First-principles data

Task: estimate the LC-ωPBE-D3(BJ)/SMD//B3LYP-D4 result for the aqueous cleavage of the Si-O bond of SiF3-OHf(OH)3 (a cluster model of a silicate of Hf) by water (helped by H3PO4) (3 further explicit waters, etchant at 1 mol/L, associative path) (remark: this method missed its lab check; includes the metal's uptake of water; the metal may hold too few waters; forms with a further bridge, which can be much lower, were left out).
Answer: ΔG(INT4) vs. separated reactants (adduct, 25 °C) -30.4 kJ mol⁻¹, ΔG of TS5 (Si–O cleavage) vs. separated reactants at 25 °C -17.8 kJ mol⁻¹ and product-complex free energy at 25 °C, referenced to the free reactants -54.8 kJ mol⁻¹

Task: estimate the ωB97M-V/C-PCM//B3LYP-D4 result for the aqueous cleavage of the Si-N bond of Si(NH2)2(OH)-NHSiH3 (a cluster model of silicon nitride) by acid hydrolysis with H3O⁺ (6 further explicit waters, etchant at 1 mol/L, associative path) (remark: this method missed its lab check).
Answer: ΔG(INT4) vs. separated reactants (adduct, 25 °C) -5.0 kJ mol⁻¹, TS5 Gibbs free energy w.r.t. reactants at infinite separation (H transfer, 25 °C) 8.7 kJ mol⁻¹, G(fifth intermediate, adduct) − G(separated reactants) at 25 °C -20.4 kJ mol⁻¹, TS6 Gibbs energy vs. free reactants (Si-N bond rupture, 25 °C) -5.5 kJ mol⁻¹ and product-complex free energy at 25 °C, referenced to the free reactants -101.9 kJ mol⁻¹